DFT results

| Compound | Symmetry | Case | Method | Surface energy γ [J/m²] |
|---|---|---|---|---|
| Cd₂SnGeP₄(211) | I4̄, #82 | - | r2SCAN | 0.75 |
| Mg₃TiNi₂(100) | Fd3̄m, #227 | no spin | r2SCAN | 1.59 |
| RuIrO₄(130) | Cmmm, #65 | - | r2SCAN | 1.96 |
| Hg₂CdTe₂Se(110) | Cmc2₁, #36 | - | r2SCAN+rVV10 | 0.26 |
| Ti₂AuBe₂(301) | P4/mbm, #127 | - | r2SCAN | 2.46 |
| NbPt3 | Pmmn | (201) surface | r2SCAN | 2.13 |
| Zr9O2N4 | P-3c1 | (10-11) surface | PBEsol | 2.21 |
| Nd₅Ni₆In₁₁(010) | Cmmm, #65 | no spin | r2SCAN | 0.96 |
| TiZn₂Al(110) | P4/mmm, #123 | - | r2SCAN | 1.90 |
| ScCuIn₂(116) | I4/mmm, #139 | - | r2SCAN+rVV10 | 1.30 |
| MgSc₂O₄(100) | Fd3̄m, #227 | - | r2SCAN+U+rVV10 | 1.46 |
| Sr₅Tl₃(001) | I4/mcm, #140 | - | PBEsol | 0.46 |
| Gd₃AlO(110) | Pm3̄m, #221 | - | r2SCAN+rVV10 | 1.38 |
| Hf2Ti3Ge4 | P21/c | (11-3) surface | r2SCAN | 1.95 |
| LaNi2Si | R-3m | (10-14) surface, no spin | r2SCAN | 1.28 |
| Ga₂CrTe₄(0001) | P3̄m1, #164 | - | r2SCAN+rVV10 | 0.15 |